Within r2SCAN+D3(BJ), a 2D form of monoclinic Bi2Sb4Se3Te6 [No. 8] (2 layers) is found to have an electron effective mass m* of 0.10 mₑ. hexagonal MoTe2 (molybdenum ditelluride) [No. 187] was studied in rVV10, where its electron effective mass m* equals 0.61 mₑ. tetragonal LiSr4TaNb2O12 [No. 139] was studied in r²SCAN, where its electron effective mass m* equals 0.83 mₑ. Within TASK, monoclinic AuCuS4 [No. 13] is found to have an electron effective mass m* of 0.31 mₑ. monoclinic CsRbAg2S6 [No. 5] was studied in TASK, where its electron effective mass m* equals 0.84 mₑ. tetragonal HfGeO4 (hafnium germanate) [No. 125] was studied in HLE16 (remark: doubtful), where its electron effective mass m* equals 0.62 mₑ. hexagonal SnO2 (stannic oxide) [No. 194] was studied in EV93, where its electron effective mass m* equals 0.28 mₑ. Experiment gives SnO2 (P42/mnm) an electron mass of 0.3 m_e (density-of-states). Li2PbF6 [P-31m] was studied in LDA, where its electron effective mass m* equals 0.83 mₑ. Within r²SCAN, monoclinic In3Al4P2As5 [No. 8] is found to have an electron effective mass m* of 0.11 mₑ. Within r²SCAN, monoclinic LaBiO2Te [No. 11] is found to have an electron effective mass m* of 0.86 mₑ. Within r²SCAN, Na2PdH6 [Fm-3m] is found to have an electron effective mass m* of 0.43 mₑ. Within r2SCAN+rVV10, tetragonal MoOCl4 (molybdenum(VI) tetrachloride oxide) [No. 79] is found to have an electron effective mass m* of 1.97 mₑ. Within r²SCAN, K4LiAg3Ti2S8 [P1] (remark: doubtful) is found to have an electron effective mass m* of 4.67 mₑ. BaTiS4 [C2/c] was studied in SCAN+rVV10 (remark: doubtful), where its electron effective mass m* equals 2.47 mₑ. Within TPSS, lonsdaleite (carbon) [No. 194] is found to have an electron effective mass m* of 0.37 mₑ. As measured, C (diamond, Fd-3m) has an electron mass of 0.386 m_e (single crystal, conductivity, time-resolved cyclotron resonance). Within PBEsol, rhombohedral SrLa2SnO6 [No. 146] is found to have an electron effective mass m* of 0.48 mₑ.